Calculated properties

tetragonal CePd5Al2 in I4/mmm, (001) surface; DFT-r2SCAN; adsorption energy of C by r2SCAN: 2.379 eV; adsorption energy of CH3 by r2SCAN: -0.30 eV; adsorption energy of C less that of CH3 by r2SCAN: 2.68 eV
C11b WSi2, (101) surface, slab: large; DFT-r2SCAN; adsorption energy of C by r2SCAN: 2.51 eV; adsorption energy of O by r2SCAN: -0.89 eV; adsorption energy of C less that of O by r2SCAN: 3.40 eV
cubic Fe7Pt in Im-3m, (110) surface, slab: large; DFT-r2SCAN; adsorption energy of C by r2SCAN: 1.48 eV; adsorption energy of O by r2SCAN: -1.28 eV; adsorption energy of C less that of O by r2SCAN: 2.765 eV
L12 CoNi3 in Pm-3m, (111) surface; DFT-r2SCAN; adsorption energy of C by r2SCAN: 2.461 eV; adsorption energy of CH3 by r2SCAN: 0.38 eV; adsorption energy of C less that of CH3 by r2SCAN: 2.08 eV
triclinic Pt6Cu5 in P1; DFT-r2SCAN; adsorption energy of C by r2SCAN: 1.899 eV; adsorption energy of CH3 by r2SCAN: 0.28 eV; adsorption energy of C less that of CH3 by r2SCAN: 1.62 eV
orthorhombic NiBeP in Pnma, (201) surface, slab: large; DFT-r2SCAN; adsorption energy of C by r2SCAN: 4.02 eV; adsorption energy of O by r2SCAN: -0.40 eV; adsorption energy of C less that of O by r2SCAN: 4.417 eV
Co4GaGe3 in R3, (11-20) surface; DFT-r2SCAN; adsorption energy of C by r2SCAN: 2.13 eV; adsorption energy of CH3 by r2SCAN: 0.54 eV; adsorption energy of C less that of CH3 by r2SCAN: 1.59 eV
BaPdGa in P213, (110) surface; DFT-r2SCAN; adsorption energy of C by r2SCAN: 2.956 eV; adsorption energy of CH3 by r2SCAN: 0.41 eV; adsorption energy of C less that of CH3 by r2SCAN: 2.54 eV
cubic NbMo in Fd-3m, (100) surface, slab: large; DFT-r2SCAN; adsorption energy of C by r2SCAN: -0.40 eV; adsorption energy of O by r2SCAN: -2.08 eV; adsorption energy of C less that of O by r2SCAN: 1.678 eV
hexagonal TiMnAs in P-62m, (10-11) surface; DFT-r2SCAN; adsorption energy of C by r2SCAN: 1.56 eV
monoclinic Mn4FeGa in C2/m, (11-2) surface, slab: large; DFT-r2SCAN; adsorption energy of C by r2SCAN: 1.77 eV; adsorption energy of O by r2SCAN: -1.37 eV; adsorption energy of C less that of O by r2SCAN: 3.14 eV
L11 PtCu, (01-12) surface; DFT-r2SCAN; adsorption energy of C by r2SCAN: 2.446 eV; adsorption energy of CH3 by r2SCAN: 0.38 eV; adsorption energy of C less that of CH3 by r2SCAN: 2.06 eV